PBEsol gives the band of the torsion of OH bonded to Hf (mixed with the motion of the slab's own bonds; one mode per cell) at the reacting site before the step O-H* + MoOCl4 → O-MoOCl3* + HCl on hydroxylated m-HfO₂(-111) with 2.3 terminal and 2.3 bridging OH groups per nm² (simulation cell of 1.3 nm²) (remark: such values missed their lab check in r2SCAN+rVV10; other bonds also changed, which the equation doesn't show; less sure, as it couples to atoms that were held) a harmonic wavenumber of 553 cm⁻¹.

LAK on r²SCAN geometries gives an O atom (bonded to 2 In and 1 Zn; 2.72 Å from the defect) at interstitial H (charge -1; as a hydroxyl; nearest metals Zn at 2.5 Å, In at 2.6 Å, In at 2.9 Å, In at 2.9 Å and In at 3.0 Å) in amorphous In-Zn oxide (In:Zn = 5:1) (remark: such values missed their lab check; a learned potential made the glass; it may ionize in a larger cell; metals trap two of the electrons, and in HSE06 such forms are almost never as stable as charge +1) a ¹⁷O quadrupole coupling constant (C_Q) of 3.86 MHz.

RPBE gives an isolated Ge adatom on W(211) (remark: not checked against measurements) an energy of adsorption from the free atom (negative for stable adsorption) of -4.986 eV.

RPBE on rescaled r²SCAN geometries gives a free-standing 1.06 nm diameter [001] nanowire of TiSi [Pnma] (30 atoms per repeat, as Ti15Si15) a largest atomic moment, m_max of 0.62 μ_B, a min. on-site moment μ_min (negative if antiparallel to μ_max) of -0.02 μ_B and a signed sum of atomic magnetic moments in the 30-atom cell of 1.71 μ_B.

HSE06 gives Si in an interstitial position in InAl₃As₄ [P-43m] (atomically ordered alloy) (remark: a lower state may be missing; the guest may have taken a host atom's site; this method missed its lab check) a (2+/4+) charge transition level above the VBM of 0.32 eV and a (2+/4+) charge transition level below the CBM of 1.83 eV.

RPBE on rescaled PBEsol geometries gives adsorbed atomic N on the (111) surface of Co [Fm-3m] (unreconstructed, with the B step (close-packed, with a triangular microfacet), on the vicinal (332) surface with terraces 11.3 Å wide, one N per 7.3 Å of step) (remark: the same calculation in r2SCAN+rVV10 missed its lab check; the binding is too near zero to tell its sign) an energetic preference for the best step site over the best terrace site (positive for accumulation at steps) of 0.00 eV, a change in step line energy upon N segregation from the terrace to the step edge of 0.0 meV/Å, a dilute-limit Boltzmann estimate of log10(best step site occupancy/best terrace site occupancy) at 25 °C of -0.1, a dilute-limit Boltzmann estimate of log10(best step site occupancy/best terrace site occupancy) at 200 °C of 0.0 and a dilute-limit Boltzmann estimate of log10(best step site occupancy/best terrace site occupancy) at 400 °C of 0.0.

harmonic transition-state theory on optB88-vdW//rev-vdW-DF2 gives the reaction Ru(CH2CHCH2)2(cod)* → Ru(CH2CHCH2)(CH2CHCH)(cod)* + H* on Ru(0001) precovered with 7.5 NH per nm² (1.59 nm² cell, cod: 1,5-cyclooctadiene) (remark: the same calculation in rev-vdW-DF2 missed its lab check on clean surfaces' barriers; the layer has a lower arrangement that the search missed; any barrier to entering the layer is left out; may be too fast, as any rise to the separated fragments isn't counted) a log10 of the unblocked reaction probability per gas-surface encounter at 300 °C (no blocking by the layer) of 0.0.

r²SCAN on PBEsol geometries predicts that randomly distributed substitutional Ga on Si sites in CoSi₂ [Fm-3m] (concentration 4% on the silicon sublattice, 2.9 per 100 sites overall) has a rough proportion of the projected density of states (PDOS) at the Fermi energy due to cobalt of 77 %, a rough proportion of the projected density of states (PDOS) at the Fermi energy due to silicon of 20 % and a rough proportion of the projected density of states (PDOS) at the Fermi energy due to gallium of 3 %.

HSE06 predicts that a vacancy of Zr in ZrSiO4 [I41/amd] (net spin 0 μB at charge 0 and 1 μB at charge -1, in a metastable form at charge -1) (remark: a lower electronic state was found; one charge is never the lowest (negative U); the carrier changes its orbital on the way; such barriers missed their lab check, and real ones can be far lower) has an activation barrier for capture of an electron at charge 0, Marcus model of 0.13 eV, a classical barrier for hole capture at charge state -1 (configuration-coordinate diagram) of 0.00 eV and a Marcus hole-capture barrier, q = -1 of 0.06 eV.

r²SCAN+rVV10 predicts that the ligand transfer F* + Si(CH3)3(OCH3) → OCH3* + SiF(CH3)3, which hands OCH3 to a top Al atom (originally bonded to 3 O and 3 F) on fluorinated α-Al₂O₃(0001) with 15.3 F/nm² (cell area 1.37 nm²) (remark: not checked against measurements; a surface atom is also pulled from its site) has an energy of the adsorbed product state with respect to the separated reactants of 1.41 eV.

r²SCAN+rVV10 + harmonic transition-state theory on rescaled rev-vdW-DF2 geometries and vibrations gives hydrogen in-diffusion at the Mo/Si-terminated tetragonal MoSi₂(110) surface (from the most stable adsorbed state of H to its most stable absorbed state at depth ≤ 2.15 Å, at 1.9 atoms/nm², tunneling ignored) (remark: not checked against measurements) a log₁₀(k/s⁻¹) at 200 °C of -2.7, a log₁₀(k/s⁻¹) at 300 °C of 0.0 and a log₁₀(k/s⁻¹) at 400 °C of 1.8.

RPBE + transition-state theory with a kT/h prefactor predicts that an unsaturated bond on a Si atom bonded to three other Si atoms, close to the interface of SiO₂ on Si(001) (0.7 Å into the Si from interface 2, total charge 0, reaction: Si-H → bare Si + H in a nearby bond) (remark: one path at one site in one model; the products have a lower arrangement; the same calculation in HSE06 missed its lab check) has a decadic logarithm of the ZPVE-corrected rate constant of the reverse reaction in s⁻¹ at 125 °C of 10.8 and a decadic logarithm of the ZPVE-corrected rate constant of the reverse reaction in s⁻¹ at 400 °C of 11.9.

HSE06 + transition-state theory with r²SCAN prefactors predicts that the O-site F dopant in amorphous InGaZnO (In/Ga/Zn = 1/2/1) (per-site values, averaged) (remark: a learned potential made the glass; not checked against measurements; a lower hop is often missed; one hop doesn't show how mobile it is) has a decimal logarithm of the per-second rate for F hopping to another site over the lowest barrier, charge +1, at 100 °C of -10.9, a decimal logarithm of the per-second rate for F hopping to another site over the lowest barrier, charge +1, at 250 °C of -4.0 and a decimal logarithm of the per-second rate for F hopping to another site over the lowest barrier, charge +1, at 400 °C of -0.2.

HSE06 gives a defect pair of La replacing Zr and C replacing O in m-ZrO₂ (ground-state structure at each charge state q) (remark: it may have changed its form; not checked against measurements) a strain-induced shift in formation energy under -2% in-plane biaxial strain on (001), q = -1, EF = E_VBM of 457 meV.

r²SCAN on r²SCAN+rVV10 geometries predicts that a V atom (in ClOV; bonded to O and Cl, and to 2 O of the surface) of the adsorbed product of the step O-VOCl2* + H → O-VOCl* + HCl (earlier: VOCl3 binds at O-H and loses Cl as HCl) on α-cristobalite SiO2(101) with 4.9 single silanols per nm² (coverage 0.61 per nm²) (remark: the product may have lower forms; less sure, as electrons probably drifted into a level that the hole pulls down) has a Bader charge of V with the core hole (hole charge included) of 1.80 e, a V atomic spin moment (core-hole state) of 1.17 μ_B and a gain in QTAIM electron population of the adsorbate due to the core hole (exaggerates the charge transfer) of 0.51.

binary-encounter-Bethe (BEB) theory on Hartree-Fock orbitals with an ωB97M-V threshold predicts that gaseous TiCl(OMe)2 (name: chlorodimethoxotitanium) (remark: not checked against measurements) has a total electron impact ionisation cross-section at 8 eV of 0.0102 Å², a total electron impact ionisation cross-section at 10 eV of 0.134 Å², a total electron impact ionisation cross-section at 12 eV of 0.278 Å², a total electron impact ionisation cross-section at 15 eV of 1.73 Å², a total electron impact ionisation cross-section at 20 eV of 4.70 Å² and a total electron impact ionisation cross-section at 30 eV of 9.35 Å².

r²SCAN on r²SCAN+rVV10 geometries gives an F atom (bonded to Si; 1.6 Å above the adsorbate-free surface's top heavy atom) of intact adsorbed SiF4 on Si(100)-(2×1), with one NH2 and one H on each dimer, and every NH2 on the same side of the row (coverage 0.85 per nm²) a ground-state q_Bader(F) of -0.84 e, a Bader charge of F with the core hole (hole charge included) of -0.01 e and a gain in QTAIM electron population of the adsorbate due to the core hole (exaggerates the charge transfer) of 0.10.

RPBE//r²SCAN+rVV10 gives the etch step *In + *PH2 + HBr(g) → *In-Br + PH3(g) (HBr turning PH2 into PH3; once the site has reacted with 2 HBr) on bare InP(110) surface (cell area 1.47 nm²) (remark: not checked against measurements; a better way to the gas may need less; a lower path may exist; the reference surface relaxed to a lower form) an effective activation energy Ea,eff (largest uphill climb from any state to a later one, desorption included) of 0.49 eV.

PW6B95-D3(BJ)//ωB97X-D3(BJ) predicts that the WO(CH₃)Cl₃···Ga(CH₃)₂Cl product complex formed by gas-phase ligand exchange between WOCl₄ and Ga(CH₃)₃ (in the singlet electronic state) (remark: not checked against measurements) has an enthalpy at 298 K with respect to the infinitely separated reactants of -111.6 kJ/mol.

HSE06 on r²SCAN geometries predicts that an O atom (bonded to 2 Ga and 1 Zn; 3.66 Å from the defect) at an O vacancy (charge 0; the missing O was bonded to 1 Ga and 3 Zn; nearest metals Ga at 1.4 Å, Zn at 1.7 Å, Zn at 1.8 Å, Zn at 2.5 Å and Zn at 3.5 Å) in amorphous InGaZnO_x (In/Ga/Zn molar ratio 1/3/6) (remark: such values missed their lab check; a learned potential made the glass) has a ¹⁷O quadrupole coupling constant (C_Q) of 6.10 MHz.

ωB97M-V/SMD//B3LYP-D4 predicts that the aqueous cleavage of the Hf-O bond of Hf(OH)3-OHf(OH)3 (a cluster model of HfO2) by acid hydrolysis with H3O⁺ (2 further explicit waters, etchant at 1 mol/L, hydrolysis) (remark: this method missed its lab check; includes the metal's uptake of water; the metal may hold too few waters; forms with a further bridge, which can be much lower, were left out) has a Gibbs free energy of association of the separated reactants into the reactant complex at 25 °C of -114.0 kJ/mol, a free energy change from the separate reactants to the Hf-O bond-breaking transition state at 25 °C of -59.3 kJ/mol and a G(product complex) − G(separated reactants) at 25 °C of -69.6 kJ/mol.

LDA predicts that calcium-doped wurtzite ZnO (25% of cation sites) ((0001) film, in-plane biaxial strain +2%, a single quasi-random Zn₃₆Ca₁₂O₄₈ configuration) (remark: not checked against measurements) has an open-circuit longitudinal sound velocity along the c axis of 5.87 km/s.

TASK on r²SCAN+rVV10 geometries gives a RuAl(110)/Pca2_1-Hf₀.₅Zr₀.₅O₂(001)/RuAl(110) heterostructure under short-circuit boundary conditions (8 cation planes thick, ordered alloy, CsCl-type RuAl strained to fit the film, abrupt single-domain model, polarization counted from cubic fluorite, with 1 O added for each outermost cation at its top interface, polarized toward the top interface) (remark: not checked against measurements) an Ez in the film (+z along the out-of-plane polarization) of -0.6 MV/cm.

r²SCAN with half a core hole gives an O atom (neighbours Zn at 1.89 Å (which has 4 O), In at 2.01 Å (5 O), In at 2.12 Å (6 O)) in amorphous In-Ga-Zn oxide (In:Ga:Zn = 1:4:1) (defect-free, quenched sample 5, 1 eV broadening, energy scale calibrated to ZnO's measured peak) (remark: not checked against measurements; a learned potential made the glass) an O K-edge absorption cross section at the 1st of 4 peaks of 0.90 Mb, a σ_peak (O K-edge, 2nd of 4 peaks) of 1.04 Mb, a σ_abs at the 3rd of 4 O K-edge peaks of 0.66 Mb and an absolute height of the 4th of 4 oxygen K-edge XAS peaks of 0.47 Mb.

r2SCAN predicts that brittle cleavage parallel to the (0001) crystallographic plane of ZnO [P6₃mc] (wurtzite, cleaved between planes 1.98 Å apart, Zn-terminated on one face and O-terminated on the other) has a decohesion energy without relaxation at a separation of 1.4 Å beyond the equilibrium interplanar spacing of 3.092 J m⁻², a decohesion energy without relaxation at a separation of 1.9 Å beyond the equilibrium interplanar spacing of 3.598 J m⁻², a decohesion energy without relaxation at a separation of 2.6 Å beyond the equilibrium interplanar spacing of 3.938 J m⁻² and a decohesion energy without relaxation at a separation of 3.6 Å beyond the equilibrium interplanar spacing of 4.139 J m⁻².

RPBE gives a single Fe adatom at a close-packed step of V(110) (remark: the same calculation in r2SCAN+rVV10 missed its lab check on metal adatoms; the adatom is metastable, as it's lower once it enters or rearranges the surface; the program warned about an electronic state; functionals disagree on its spin) an Ead at the lower side of the step edge (isolated-atom reference, negative = stable) of -4.338 eV.

r2SCAN gives cleavage fracture on a (111) plane decorated with Ru_Cu substitutional defects in Cu [Fm-3m] (Ru coverage 9.04 atoms nm⁻² or 1 per 2 primitive 1×1 cells, no net cell charge, cleavage through a 2.06 Å interlayer gap) (remark: this method missed its lab check) a relaxed ΔW_sep per Ru atom (bulk-to-surface E_seg, negative if embrittling) of 0.22 eV and a change in relaxed work of separation ΔW_sep/W_sep,0 relative to the pure crystal of 10.3 %.

r2SCAN predicts that chlorine substituting for cobalt at the coincidence interface between Si-terminated CoSi₂(111) and Ru(0001) (A = 0.86 nm² per solute, coincidence lattice of 7:13 surface meshes, azimuthal rotation 5.2°, Ru strained by 2% and 2%) (remark: not checked against measurements; an idealized interface, with no sites tried inside the Ru) has an energy of the solute at its most stable segregation site minus that on a substitutional site in bulk CoSi₂ of -0.85 eV.

B2GP-PLYP-D3(BJ)//ωB97X-D3(BJ) gives the gas-phase ion-pair formation e⁻ + AlCl2(hmds) → AlCl2⁻ + hmds⁺ (rearranged) + e⁻ (hmds: bis(trimethylsilyl)amido) (remark: not checked against measurements) a thermodynamic energy threshold E_thr at 0 K of 8.22 eV.

PBEsol + a Boltzmann size-effect model gives MoCo₂B₄ [Immm] (monocrystalline, zero surface specularity, mean over crystallographic orientations) (remark: not checked against measurements; its bulk resistivity comes from a calculation that missed its lab check) a film resistivity ρ at t = 5 nm, T = 295 K of 26.0 μΩ-cm, a film resistivity ρ at t = 10 nm, T = 295 K of 18.8 μΩ-cm, a film resistivity ρ at t = 20 nm, T = 295 K of 14.9 μΩ-cm and a film resistivity ρ at t = 50 nm, T = 295 K of 12.4 μΩ-cm.

r²SCAN with semicore states gives an O atom (bonded to 2 In, 1 Ga and 1 Zn at 1.84 to 2.30 Å) in amorphous InGaZnO_x (In/Ga/Zn molar ratio 4/1/1) (no defects, quench #6) (remark: such values missed their lab check; a learned potential made the glass) a ¹⁷O quadrupole coupling constant (C_Q) of -2.82 MHz.

harmonic transition-state theory on optB88-vdW//rev-vdW-DF2 predicts that the Pt(111) surface reaction step Zn(C₂H₅)(s) + PtF₆(s) → Zn(C₂H₅)F(s) + PtF₅(s), with (s) denoting an adsorbed surface species (remark: the same calculation in rev-vdW-DF2 missed its lab check on barriers; the path may rise further; a lower minimum lies just before the saddle; only an estimate, as no saddle converged; further bonds break past the saddle) has a log10 of the site-normalized forward rate constant in s⁻¹ at unit coverages, 200 °C of 13.0, a log10 of the site-normalized forward rate constant in s⁻¹ at unit coverages, 300 °C of 13.1 and a log10 of the site-normalized forward rate constant in s⁻¹ at unit coverages, 400 °C of 13.1.